First-principles data

crystal; functional; hydrostatic bulk modulus [GPa]
cubic perovskite SrLiH₃; r²SCAN+rVV10, under hydrostatic pressure; 46